{"formula": "bare Cu(111)", "case": "surface Cu atom (bonded to 9 Cu, and to Al of the adsorbate; level with the adsorbate-free surface's top heavy atom; one of 2 alike) beside intact adsorbed AlEt3, coverage 1.14 per nm²", "xc": "r2SCAN on r2SCAN+rVV10 geometries", "Bader charge of Cu (ground state) [e]": -0.14, "Bader charge of Cu (with the core hole, counting its charge) [e]": 0.37}